Calculated properties

| Compound | Space group | Case | Theory | Remark | Result |
|---|---|---|---|---|---|
| SiCl* + * → Cl* + Si* on Co(0001), with * a surface site | - | - | RPBE//rev-vdW-DF2 | not checked against measurements | reaction energy for separately adsorbed reactants and products 0.31 eV |
| gas-phase reaction GeF2(NH2)⁻ → GeF2⁻ + NH2 | - | - | ωB97M-V//ωB97X-D3(BJ) | not checked against measurements | energy of dissociation at 0 K 3.42 eV |
| monoclinic HfO2(001) hydroxylated to 7.6 bridged OH groups/nm² | - | surface Hf atom (bonded to 6 O, and to Cl of the adsorbate; 1.1 Å below the adsorbate-free surface's top heavy atom) beside reacted SiMe3Cl (split into C3H9Si (on O) and Cl (on Hf)), coverage 0.95 per nm² | r2SCAN ΔSCF on r2SCAN+rVV10 geometries | its lab check passed, but had no case like this; other products may be lower; less sure for a transition metal in a compound | ΔBE(Hf 4f7/2) vs. the substrate peak -0.10 eV; initial-state contribution to the Hf 4f7/2 core-level shift relative to the substrate peak -0.24 eV; final-state component of the Hf 4f7/2 CLS (referenced to the substrate line) 0.14 eV |
| GaN | P63mc | Te on N's site at the inversion domain boundary of the type IDB* on (10-10), charge +1 | r2SCAN | - | Bader charge of Te at the site nearest the fault plane -0.71 e; d_min(Te–X) at the site nearest the fault plane, X = any neighboring atom 2.404 Å; Bader charge on Te in the bulk-like region far from the fault -0.68 e; shortest interatomic distance to Te at a site far from the fault 2.42 Å |
| amorphous In-Ga-Zn oxide (In:Ga:Zn = 3:2:1) | - | In atom (with a share of the trapped electrons; neighbours O at 2.11, 2.15 and 2.20 Å; nearest metal In at 2.80 Å; 2.22 Å from the defect) at an O vacancy holding one H (charge -1; as H on metal; the missing O was bonded to 2 In and 2 Ga; nearest metals Ga at 2.0 Å, In at 2.1 Å, In at 2.2 Å, Ga at 2.2 Å and In at 3.5 Å) | HSE06 ΔSCF on r2SCAN geometries | not checked against measurements; a learned potential made the glass; metals trap two of the electrons, and in HSE06 such forms are almost never as stable as charge +1; without the cell's charged background, about 0.2 eV higher per unit of positive charge | ΔBE(In 3d) relative to the In mean in the defect-free film -0.47 eV |
| aqueous half-reaction [Co(CH2N5)(H2O)5]²⁺ + e⁻ ⇌ [Co(CH2N5)(H2O)5]⁺ | - | ligand, in any protonation state: 5-aminotetrazolate | ωB97M-V/C-PCM//B3LYP-D4 with no outer waters and a literature proton hydration energy | the same calculation in ωB97M-V/SMD missed its lab check; a ligand is largely a radical, so the oxidation state is only formal | standard redox potential (vs. SHE) 1.81 V |
| tetragonal (P42/nmc) HfO2 co-doped with 3.12 at.% Y and 3.12 at.% Nb (cation basis) | - | stress-free, one quasi-random Hf30YNbO64 cell | r2SCAN+rVV10 | - | Y effective coordination number 7.7; d_mean(Y), bond length 2.295 Å; Hf effective coordination number 6.6; d_mean(Hf), bond length 2.137 Å; Nb effective coordination number 4.2; d_mean(Nb), bond length 1.916 Å |
| GaP | F-43m | antiphase boundary on (112), after sliding sideways from the ideal structure, mean of two inequivalent boundaries | r2SCAN | - | expansion normal to the fault plane 0.026 Å |